trirutile Al2TeO6, holes in the valence band / r2SCAN + spin-orbit coupling / Seebeck coefficient at 600 K and a carrier concentration of 1e+18 cm⁻³: 625 μV K⁻¹ / Seebeck coefficient at 600 K and a carrier concentration of 1e+19 cm⁻³: 427 μV K⁻¹ / Seebeck coefficient at 600 K and a carrier concentration of 1e+20 cm⁻³: 236 μV K⁻¹ / Seebeck coefficient at 600 K and a carrier concentration of 1e+21 cm⁻³: 81 μV K⁻¹
bismuth sulfide (space group C2/m), electrons as charge carriers / r2SCAN + spin-orbit coupling (remark: The undoped crystal's own electrons and holes change the coefficient by 10 μV/K or more up to 10¹⁸ per cm³ at 600 K and up to 10¹⁹ at 900 K, and the second set's often at heavier doping and lower temperature too. Those values hang on the gap, and on giving electrons and holes the same relaxation time. r2SCAN usually makes a gap too narrow. HSE06 gives these bands a gap of 0.62 eV) / Seebeck coefficient at 600 K and a carrier concentration of 1e+18 cm⁻³: -316 μV K⁻¹ / Seebeck coefficient at 600 K and a carrier concentration of 1e+19 cm⁻³: -252 μV K⁻¹ / Seebeck coefficient at 600 K and a carrier concentration of 1e+20 cm⁻³: -103 μV K⁻¹
BaIr2B2 (space group I4/mmm), electrons as charge carriers / HSE06 + spin-orbit coupling / Seebeck coefficient at 600 K and a carrier concentration of 1e+18 cm⁻³: 7 μV K⁻¹ / Seebeck coefficient at 600 K and a carrier concentration of 1e+19 cm⁻³: 7 μV K⁻¹ / Seebeck coefficient at 600 K and a carrier concentration of 1e+20 cm⁻³: 7 μV K⁻¹ / Seebeck coefficient at 600 K and a carrier concentration of 1e+21 cm⁻³: 9 μV K⁻¹
CdZn3Se4 (space group Amm2), electrons as charge carriers / r2SCAN + spin-orbit coupling / Seebeck coefficient at 600 K and a carrier concentration of 1e+18 cm⁻³: -317 μV K⁻¹ / Seebeck coefficient at 600 K and a carrier concentration of 1e+19 cm⁻³: -141 μV K⁻¹ / Seebeck coefficient at 600 K and a carrier concentration of 1e+20 cm⁻³: -44 μV K⁻¹
K4OBr2 (space group I4/mmm), electrons as charge carriers / r2SCAN + spin-orbit coupling / Seebeck coefficient at 600 K and a carrier concentration of 1e+18 cm⁻³: -473 μV K⁻¹ / Seebeck coefficient at 600 K and a carrier concentration of 1e+19 cm⁻³: -278 μV K⁻¹ / Seebeck coefficient at 600 K and a carrier concentration of 1e+20 cm⁻³: -110 μV K⁻¹
BaSr5O6 (space group C2/m), electrons as charge carriers / r2SCAN + spin-orbit coupling / Seebeck coefficient at 600 K and a carrier concentration of 1e+18 cm⁻³: -608 μV K⁻¹ / Seebeck coefficient at 600 K and a carrier concentration of 1e+19 cm⁻³: -411 μV K⁻¹ / Seebeck coefficient at 600 K and a carrier concentration of 1e+20 cm⁻³: -220 μV K⁻¹ / Seebeck coefficient at 600 K and a carrier concentration of 1e+21 cm⁻³: -69 μV K⁻¹
SrIrP (space group P213), holes in the valence band / HSE06 + spin-orbit coupling / Seebeck coefficient at 600 K and a carrier concentration of 1e+18 cm⁻³: 8 μV K⁻¹ / Seebeck coefficient at 600 K and a carrier concentration of 1e+19 cm⁻³: 8 μV K⁻¹ / Seebeck coefficient at 600 K and a carrier concentration of 1e+20 cm⁻³: 8 μV K⁻¹ / Seebeck coefficient at 600 K and a carrier concentration of 1e+21 cm⁻³: 10 μV K⁻¹
rubidium hexafluoroscandate (space group Fm-3m), holes in the valence band / r2SCAN + spin-orbit coupling (remark: The holes are so heavy that they may hop rather than move in bands, which the calculation assumes) / Seebeck coefficient at 600 K and a carrier concentration of 1e+18 cm⁻³: 936 μV K⁻¹ / Seebeck coefficient at 600 K and a carrier concentration of 1e+19 cm⁻³: 738 μV K⁻¹ / Seebeck coefficient at 600 K and a carrier concentration of 1e+20 cm⁻³: 539 μV K⁻¹ / Seebeck coefficient at 600 K and a carrier concentration of 1e+21 cm⁻³: 342 μV K⁻¹
Ba2GeP2 (space group P21/c), electrons as charge carriers / HSE06 + spin-orbit coupling / Seebeck coefficient at 600 K and a carrier concentration of 1e+18 cm⁻³: -603 μV K⁻¹ / Seebeck coefficient at 600 K and a carrier concentration of 1e+19 cm⁻³: -406 μV K⁻¹ / Seebeck coefficient at 600 K and a carrier concentration of 1e+20 cm⁻³: -215 μV K⁻¹ / Seebeck coefficient at 600 K and a carrier concentration of 1e+21 cm⁻³: -60 μV K⁻¹
BaSn(BO3)2 (space group R-3), electrons / HSE06 + spin-orbit coupling / Seebeck coefficient at 600 K and a carrier concentration of 1e+18 cm⁻³: -548 μV K⁻¹ / Seebeck coefficient at 600 K and a carrier concentration of 1e+19 cm⁻³: -352 μV K⁻¹ / Seebeck coefficient at 600 K and a carrier concentration of 1e+20 cm⁻³: -172 μV K⁻¹ / Seebeck coefficient at 600 K and a carrier concentration of 1e+21 cm⁻³: -57 μV K⁻¹
CuAu-ordered InGaP2 (space group P-4m2), holes / r2SCAN + spin-orbit coupling / Seebeck coefficient at 600 K and a carrier concentration of 1e+18 cm⁻³: 592 μV K⁻¹ / Seebeck coefficient at 600 K and a carrier concentration of 1e+19 cm⁻³: 396 μV K⁻¹ / Seebeck coefficient at 600 K and a carrier concentration of 1e+20 cm⁻³: 216 μV K⁻¹ / Seebeck coefficient at 600 K and a carrier concentration of 1e+21 cm⁻³: 88 μV K⁻¹
YInSe2 (space group R-3m), electrons as charge carriers / r2SCAN + spin-orbit coupling (remark: The undoped crystal's own electrons and holes change the coefficient by 10 μV/K or more up to 10¹⁸ per cm³ at 900 K, and the second set's often at heavier doping and lower temperature too. Those values hang on the gap, and on giving electrons and holes the same relaxation time. r2SCAN usually makes a gap too narrow. HSE06 gives these bands a gap of 1.15 eV) / Seebeck coefficient at 600 K and a carrier concentration of 1e+18 cm⁻³: -721 μV K⁻¹ / Seebeck coefficient at 600 K and a carrier concentration of 1e+19 cm⁻³: -523 μV K⁻¹ / Seebeck coefficient at 600 K and a carrier concentration of 1e+20 cm⁻³: -327 μV K⁻¹ / Seebeck coefficient at 600 K and a carrier concentration of 1e+21 cm⁻³: -146 μV K⁻¹
AgZnRhF6 (space group P-31c), electrons as charge carriers / HSE06 + spin-orbit coupling (remark: The electrons are so heavy that they may hop rather than move in bands, which the calculation assumes) / Seebeck coefficient at 600 K and a carrier concentration of 1e+18 cm⁻³: -835 μV K⁻¹ / Seebeck coefficient at 600 K and a carrier concentration of 1e+19 cm⁻³: -637 μV K⁻¹ / Seebeck coefficient at 600 K and a carrier concentration of 1e+20 cm⁻³: -438 μV K⁻¹ / Seebeck coefficient at 600 K and a carrier concentration of 1e+21 cm⁻³: -240 μV K⁻¹
Li3BN2 (space group P42/mnm), holes / r2SCAN + spin-orbit coupling / Seebeck coefficient at 600 K and a carrier concentration of 1e+18 cm⁻³: 748 μV K⁻¹ / Seebeck coefficient at 600 K and a carrier concentration of 1e+19 cm⁻³: 550 μV K⁻¹ / Seebeck coefficient at 600 K and a carrier concentration of 1e+20 cm⁻³: 351 μV K⁻¹ / Seebeck coefficient at 600 K and a carrier concentration of 1e+21 cm⁻³: 155 μV K⁻¹
Ba4RhSbO8 (space group Cmmm), holes in the valence band / HSE06 + spin-orbit coupling / Seebeck coefficient at 600 K and a carrier concentration of 1e+18 cm⁻³: 741 μV K⁻¹ / Seebeck coefficient at 600 K and a carrier concentration of 1e+19 cm⁻³: 543 μV K⁻¹ / Seebeck coefficient at 600 K and a carrier concentration of 1e+20 cm⁻³: 347 μV K⁻¹ / Seebeck coefficient at 600 K and a carrier concentration of 1e+21 cm⁻³: 163 μV K⁻¹
Lu3TaO7 (space group P-1), holes / HSE06 + spin-orbit coupling / Seebeck coefficient at 600 K and a carrier concentration of 1e+18 cm⁻³: 744 μV K⁻¹ / Seebeck coefficient at 600 K and a carrier concentration of 1e+19 cm⁻³: 546 μV K⁻¹ / Seebeck coefficient at 600 K and a carrier concentration of 1e+20 cm⁻³: 349 μV K⁻¹ / Seebeck coefficient at 600 K and a carrier concentration of 1e+21 cm⁻³: 162 μV K⁻¹
Ba3La4O9 (space group R3), electrons as charge carriers / r2SCAN + spin-orbit coupling / Seebeck coefficient at 600 K and a carrier concentration of 1e+18 cm⁻³: -532 μV K⁻¹ / Seebeck coefficient at 600 K and a carrier concentration of 1e+19 cm⁻³: -336 μV K⁻¹ / Seebeck coefficient at 600 K and a carrier concentration of 1e+20 cm⁻³: -153 μV K⁻¹ / Seebeck coefficient at 600 K and a carrier concentration of 1e+21 cm⁻³: -12 μV K⁻¹
KHgF3 (space group Pm-3m), electrons as charge carriers / HSE06 + spin-orbit coupling / Seebeck coefficient at 600 K and a carrier concentration of 1e+18 cm⁻³: -462 μV K⁻¹ / Seebeck coefficient at 600 K and a carrier concentration of 1e+19 cm⁻³: -268 μV K⁻¹ / Seebeck coefficient at 600 K and a carrier concentration of 1e+20 cm⁻³: -102 μV K⁻¹
black phosphorus (space group Cmce), electrons as charge carriers / HSE06 + spin-orbit coupling / Seebeck coefficient at 600 K and a carrier concentration of 1e+18 cm⁻³: -412 μV K⁻¹ / Seebeck coefficient at 600 K and a carrier concentration of 1e+19 cm⁻³: -301 μV K⁻¹ / Seebeck coefficient at 600 K and a carrier concentration of 1e+20 cm⁻³: -168 μV K⁻¹ / Seebeck coefficient at 600 K and a carrier concentration of 1e+21 cm⁻³: -75 μV K⁻¹
CsRb2PdF5 (space group P4/mbm), holes in the valence band / HSE06 + spin-orbit coupling (remark: The holes are so heavy that they may hop rather than move in bands, which the calculation assumes) / Seebeck coefficient at 600 K and a carrier concentration of 1e+18 cm⁻³: 840 μV K⁻¹ / Seebeck coefficient at 600 K and a carrier concentration of 1e+19 cm⁻³: 642 μV K⁻¹ / Seebeck coefficient at 600 K and a carrier concentration of 1e+20 cm⁻³: 443 μV K⁻¹ / Seebeck coefficient at 600 K and a carrier concentration of 1e+21 cm⁻³: 243 μV K⁻¹
RbLi(NH2)2 (space group Pnma), electrons as charge carriers / HSE06 + spin-orbit coupling / Seebeck coefficient at 600 K and a carrier concentration of 1e+18 cm⁻³: -489 μV K⁻¹ / Seebeck coefficient at 600 K and a carrier concentration of 1e+19 cm⁻³: -294 μV K⁻¹ / Seebeck coefficient at 600 K and a carrier concentration of 1e+20 cm⁻³: -123 μV K⁻¹
AgAuGa2Te4 (space group I-4), holes in the valence band / r2SCAN + spin-orbit coupling (remark: The undoped crystal's own electrons and holes change the coefficient by 10 μV/K or more up to 10¹⁸ per cm³ at 300 K, up to 10¹⁹ at 600 K and up to 10¹⁹ at 900 K, and the second set's often at heavier doping and lower temperature too. Those values, of which some even have their sign reversed, hang on the gap, and on giving electrons and holes the same relaxation time. r2SCAN usually makes a gap too narrow. HSE06 gives these bands a gap of 0.58 eV) / Seebeck coefficient at 600 K and a carrier concentration of 1e+18 cm⁻³: -17 μV K⁻¹ / Seebeck coefficient at 600 K and a carrier concentration of 1e+19 cm⁻³: 277 μV K⁻¹ / Seebeck coefficient at 600 K and a carrier concentration of 1e+20 cm⁻³: 155 μV K⁻¹ / Seebeck coefficient at 600 K and a carrier concentration of 1e+21 cm⁻³: 63 μV K⁻¹
Be4Si2O7(OH)2 (space group Cmc21), electrons / r2SCAN + spin-orbit coupling / Seebeck coefficient at 600 K and a carrier concentration of 1e+18 cm⁻³: -500 μV K⁻¹ / Seebeck coefficient at 600 K and a carrier concentration of 1e+19 cm⁻³: -305 μV K⁻¹ / Seebeck coefficient at 600 K and a carrier concentration of 1e+20 cm⁻³: -129 μV K⁻¹
K2Zr(IO3)6 (space group R-3), electrons as charge carriers / HSE06 + spin-orbit coupling / Seebeck coefficient at 600 K and a carrier concentration of 1e+18 cm⁻³: -725 μV K⁻¹ / Seebeck coefficient at 600 K and a carrier concentration of 1e+19 cm⁻³: -526 μV K⁻¹ / Seebeck coefficient at 600 K and a carrier concentration of 1e+20 cm⁻³: -328 μV K⁻¹ / Seebeck coefficient at 600 K and a carrier concentration of 1e+21 cm⁻³: -128 μV K⁻¹